Calculated properties

(1 1 0) tetragonal Ni₄Zn surface (I4/m, no. 87), slab thickness = 11.7 Å by DFT-PBEsol => DOS near EF (about ±0.2 eV) 1.428 states/eV per atom, DOS spin polarization near EF -61.98 %, max. atomic spin moment ms 0.556 μB
Mg2Pd3Sn (P-3m1) by DFT-PBEsol => DOS near EF (about ±0.2 eV) 0.346 states/eV per atom
nickel disilicide, (311)-oriented slab, ca. 15 Å thick, outermost silicon exchanged for germanium by DFT (LDA) => DOS near EF (about ±0.2 eV) 0.201 states/eV per atom
(1 1 0) tetragonal Zr₄Zn₃Al surface (P4/mmm, no. 123), slab thickness = 10.8 Å by optPBE-vdW => DOS near EF (about ±0.2 eV) 1.036 states/eV per atom
trigonal Y₃AsS₂ (P3̄m1, no. 164) by DFT-HSE06 => DOS near EF (about ±0.2 eV) 0.302 states/eV per atom
(0 0 1) tetragonal Ba₂AuO₄ surface (I4/mmm, no. 139), slab thickness = 19.3 Å by optPBE-vdW => DOS near EF (about ±0.2 eV) 0.130 states/eV per atom
monoclinic FePt₂Ni₆ (C2/m, no. 12) by DFT (LDA) => DOS near EF (about ±0.2 eV) 1.270 states/eV per atom, DOS spin polarization near EF -49.99 %, max. atomic spin moment ms 2.754 μB
IrPt4Pd3 (I4/mmm), (100) surface, 5.8 Å film by DFT-r2SCAN (remark: doubtful) => DOS near EF (about ±0.2 eV) 1.742 states/eV per atom
(1 0 0) orthorhombic Ni₃Cu surface (Imm2, no. 44), slab thickness = 3.7 Å by DFT-PBEsol => DOS near EF (about ±0.2 eV) 1.448 states/eV per atom, max. atomic spin moment ms 0.746 μB
TiRh₂Al₃, (110)-oriented slab, approximately 8 Å thick, indexed in the ordered unit cell, with Cu on the outermost Al sites by DFT-HSE06 => DOS near EF (about ±0.2 eV) 0.507 states/eV per atom
(1 1 0) tetragonal Co₄ZnAl₅ surface (P4/mmm, no. 123), slab thickness = 4.0 Å by DFT-r2SCAN => DOS near EF (about ±0.2 eV) 0.874 states/eV per atom
HoAu2Si2 (I4/mmm) by DFT-HSE06 => DOS near EF (about ±0.2 eV) 0.195 states/eV per atom, DOS spin polarization near EF 2.07 %, max. atomic spin moment ms 4.032 μB
(0 1 0) orthorhombic Ba₆Mg₂In surface (Fmmm, no. 69), slab thickness = 14.9 Å by DFT-r2SCAN => DOS near EF (about ±0.2 eV) 0.900 states/eV per atom
Ti3Pd3Ge2Si (P-62m), (10-10) surface, 22.6 Å film by DFT (LDA) => DOS near EF (about ±0.2 eV) 0.736 states/eV per atom
Mg2PdSn2 (I41/amd), (001) surface, 4.9 Å film by HISS (remark: doubtful) => DOS near EF (about ±0.2 eV) 0.467 states/eV per atom
(0 0 1) tetragonal InSn₂ surface (I4/mmm, no. 139), slab thickness = 14.7 Å by DFT-r2SCAN (remark: doubtful) => DOS near EF (about ±0.2 eV) 0.581 states/eV per atom